DFT results

Within r2SCAN+rVV10, the reaction Si-O + NH3 → Si-NH2 + H-O of one molecule with one Si-O bond in amorphous carbon-doped silicon oxide (SiCOH) with a methyl/Si molar ratio of one third (represented by Si30C10O55H30) (at one typical 1.62 Å bond of the attacked SiO4 unit, leaving O shared by 2 Si with a bond angle of 137°, molecule adjacent prior to reaction) (remark: the glass is a bond-switching model) is found to have a Si–O distance (attacked atom to leaving atom) of 1.62 Å, a Si–N distance (attacked atom to the molecule's N) of 3.74 Å, a distance d(N–H) between the molecule's N and the H being transferred of 1.02 Å and an O(leaving)–H(transferred) distance of 2.98 Å. Within r2SCAN+rVV10, the reaction Si-O + H2O → Si-OH + H-O of one molecule with one Si-O bond in SiOCN (amorphous, 11 at% H, model formula Si40O40N18C10H14) (after reaction at a single site chosen for low TS energy (bond length 1.68 Å, attacked Si bound to 2 O and 2 C, leaving O bound to 2 Si at 133° to the reacting bond)) (remark: the glass is a bond-switching model; the attacked bond doesn't fully break) is found to have a Si–O distance (attacked atom to leaving atom) of 2.11 Å, a Si–O distance (attacked atom to the molecule's O) of 1.71 Å, a distance d(O–H) between the molecule's O and the H being transferred of 1.87 Å and an O(leaving)–H(transferred) distance of 0.97 Å. Within r2SCAN+rVV10, the reaction Si-O + NH3 → Si-NH2 + H-O of one molecule with one Si-O bond in OSG (SiCOH) with two methyl groups per three Si atoms (modeled as Si27C18O45H54) (product state for one representative 1.63 Å bond, attacked Si coordinated to 3 O and 1 C, leaving O coordinated to 2 Si at 148° to that bond) (remark: the glass is a bond-switching model) is found to have a Si–O distance (attacked atom to leaving atom) of 3.10 Å, a Si–N distance (attacked atom to the molecule's N) of 1.69 Å, a distance d(N–H) between the molecule's N and the H being transferred of 3.55 Å and an O(leaving)–H(transferred) distance of 0.97 Å. Within r2SCAN+rVV10, the reaction Si-O + HBr → Si-Br + H-O of one molecule with one Si-O bond in SiO2 in non-crystalline form (at one typical 1.6 Å bond of the attacked SiO4 unit, leaving O shared by 2 Si with a bond angle of 165°, molecule adjacent prior to reaction) (remark: a learned potential made the glass) is found to have a Si–O distance (attacked atom to leaving atom) of 1.60 Å, a Si–Br distance (attacked atom to the molecule's Br) of 4.34 Å, a distance d(Br–H) between the molecule's Br and the H being transferred of 1.44 Å and an O(leaving)–H(transferred) distance of 3.09 Å. Within r2SCAN+rVV10, the reaction Si-O + HF → Si-F + H-O of one molecule with one Si-O bond in silicon oxycarbide (amorphous, 9 at% C, 0 at% H, model formula Si42C10O64) (single representative site, Si-O length 1.6 Å, attacked Si coordination 3 O + 1 C, leaving O coordination 2 Si, Si-O-Si angle 131 deg, intact molecule beside the bond) (remark: the glass is a bond-switching model) is found to have a Si–O distance (attacked atom to leaving atom) of 1.62 Å, a Si–F distance (attacked atom to the molecule's F) of 3.59 Å, a distance d(F–H) between the molecule's F and the H being transferred of 0.95 Å and an O(leaving)–H(transferred) distance of 1.73 Å. The reaction Si-O + NH3 → Si-NH2 + H-O of one molecule with one Si-O bond in OSG network (SiCOH) of composition Si22C22O33H66 with as many CH3 groups as silicon atoms (single representative site, Si-O length 1.62 Å, attacked Si coordination 3 O + 1 C, leaving O coordination 2 Si, Si-O-Si angle 150 deg, intact molecule beside the bond) was studied in r2SCAN+rVV10 (remark: the glass is a bond-switching model), where its Si–O distance (attacked atom to leaving atom) equals 1.62 Å, its Si–N distance (attacked atom to the molecule's N) equals 5.60 Å, its distance d(N–H) between the molecule's N and the H being transferred equals 1.02 Å and its O(leaving)–H(transferred) distance equals 6.42 Å.